CHGNet 0.3.0+D3(BJ) (machine-learned potential) gives Ba₅P₄ (Cmce) (biaxially strained by +3% in the (001) plane) a total energy per atom referenced to zero strain of 5.937 meV/atom and an average in-plane normal stress (+ tensile, − compressive) of 1.018 GPa.
AM05 predicts that ZrSiC2 (P3m1) (+2.4% biaxial strain in the (0001) plane, other dimensions held) has a total energy per atom referenced to zero strain of 15.98 meV/atom and an average in-plane normal stress (+ tensile, − compressive) of 7.938 GPa.
DFT-r2SCAN gives MgZn4Se2Te3 (R3m) (-2% uniaxial strain along [1-100]) a total energy per atom referenced to zero strain of 2.178 meV/atom and a longitudinal stress in uniaxial tension (+) or compression (−) of -1.275 GPa.
DFT-r2SCAN gives Mg₂HgZn₂Te₅ (R3m) (under +4.5% shear between [0001] and [112̄0]) a total energy per atom referenced to zero strain of 2.776 meV/atom and a shear stress of 0.618 GPa.
rigid-ion Morse (force field) predicts that barium zirconate (BaZrO₃) (I4/mcm) (biaxially strained by +1.5% in the (001) plane) (remark: doubtful) has a total energy per atom referenced to zero strain of 8.224 meV/atom and an average in-plane normal stress (+ tensile, − compressive) of 5.715 GPa.
CHGNet 0.3.0+D3(BJ) (machine-learned potential) predicts that ordered SnS₁.₅Se₀.₅ (P1̄) (biaxially strained by +1.6% in the (100) plane, cell otherwise fixed) has a total energy per atom referenced to zero strain of 3.241 meV/atom and an average in-plane normal stress (+ tensile, − compressive) of 1.434 GPa.
rVV10 predicts that InGeSbSe₄ (R3m) (under +6.75% shear between [112̄0] and [0001]) has a total energy per atom referenced to zero strain of 5.827 meV/atom and a shear stress of 1.035 GPa.
r²SCAN+SOC predicts that indium phosphide (InP) (under +1.2% shear between [110] and [001]) has a total energy per atom referenced to zero strain of 0.531 meV/atom and a shear stress of 0.551 GPa.
PET-OMat-S (machine-learned potential) gives TiO (P-62m) (+1.5% biaxial strain in the (0001) plane) a total energy per atom referenced to zero strain of 6.442 meV/atom and an average in-plane normal stress (+ tensile, − compressive) of 6.300 GPa.
EAM (force field) gives Ag₄Al₃ (Immm) (biaxially strained by +2% in the (001) plane) (remark: doubtful: it relaxed to a cell whose proportions differ from the given one's by over 8%) a total energy per atom referenced to zero strain of 5.771 meV/atom and an average in-plane normal stress (+ tensile, − compressive) of 2.583 GPa.
SevenNet-0 (machine-learned potential) gives Ga4Al3PAs6 (R3m) (+1.5% uniaxial strain along [0001]) a total energy per atom referenced to zero strain of 1.487 meV/atom and a longitudinal stress in uniaxial tension (+) or compression (−) of 1.376 GPa.
r²SCAN+D3(BJ) gives CuAgZnGeS₄ (I4̄) (under +3.38% shear between [110] and [001]) a total energy per atom referenced to zero strain of 2.508 meV/atom and a shear stress of 1.214 GPa.
PET-MAD-S 1.6 (machine-learned potential) gives lithium peroxide (LiO) (P4₂/mnm) (biaxially strained by -3% in the (001) plane, cell otherwise fixed) a total energy per atom referenced to zero strain of 5.690 meV/atom and an average in-plane normal stress (+ tensile, − compressive) of -3.292 GPa.
SevenNet-0 (machine-learned potential) gives In5NP4 (R3m) (-3% uniaxial strain along [0001]) a total energy per atom referenced to zero strain of 6.021 meV/atom and a longitudinal stress in uniaxial tension (+) or compression (−) of -2.681 GPa.
PET-OMAD-S+D3(BJ) (machine-learned potential) gives ordered W₀.₂₅Mo₀.₇₅S₂ (P6̄m2) (under +1.12% shear between [11̄00] and [0001]) a total energy per atom referenced to zero strain of 0.160 meV/atom and a shear stress of 0.286 GPa.
PBEsol+D3(BJ) predicts that rock-salt potassium fluoride (biaxially strained by +1.6% in the (111) plane, cell otherwise fixed) has a total energy per atom referenced to zero strain of 1.697 meV/atom and an average in-plane normal stress (+ tensile, − compressive) of 1.274 GPa.
DFT (LDA) gives RbLiWO₄ (I4̄) (-3.6% strain applied along the [001] axis) a total energy per atom referenced to zero strain of 2.953 meV/atom and a longitudinal stress in uniaxial tension (+) or compression (−) of -1.533 GPa.
GFN1-xTB (tight binding) predicts that ordered PbSe₀.₅Te₀.₅ (P4/nmm) (biaxially strained by +1.6% in the (001) plane) has a total energy per atom referenced to zero strain of 12.56 meV/atom and an average in-plane normal stress (+ tensile, − compressive) of 4.266 GPa.
SevenNet-0 (machine-learned potential) predicts that Ca₂AlF₈ (C2/m) (under +1.5% shear between [100] and [010]) has a total energy per atom referenced to zero strain of 0.068 meV/atom and a shear stress of 0.123 GPa.
DFT-PBEsol predicts that zinc-blende mercury selenide (F4̄3m) (-1.5% strain applied along the [111] axis) has a total energy per atom referenced to zero strain of 1.146 meV/atom and a longitudinal stress in uniaxial tension (+) or compression (−) of -0.845 GPa.
DFT-r2SCAN predicts that Tl₂H₂I₃Br (Fmm2) (biaxially strained by -1% in the (001) plane) has a total energy per atom referenced to zero strain of 0.596 meV/atom and an average in-plane normal stress (+ tensile, − compressive) of -0.299 GPa.
MACE-MPA-0 (machine-learned potential) predicts that barium aluminum niobate (Ba₂AlNbO₆) (Fm3̄m) (+1% strain applied along the [111] axis) has a total energy per atom referenced to zero strain of 1.153 meV/atom and a longitudinal stress in uniaxial tension (+) or compression (−) of 2.816 GPa.
DFT-PBEsol predicts that silica (SiO₂) (P6₃22) (under uniaxial strain of +2.4% in the [0001] direction, other dimensions fixed) has a total energy per atom referenced to zero strain of 6.607 meV/atom and a longitudinal stress in uniaxial tension (+) or compression (−) of 5.530 GPa.
r²SCAN+D3(BJ)-ATM predicts that LuCuO₂ (P6₃/mmc) (biaxially strained by -0.5% in the (101̄0) plane) has a total energy per atom referenced to zero strain of 0.674 meV/atom and an average in-plane normal stress (+ tensile, − compressive) of -1.508 GPa.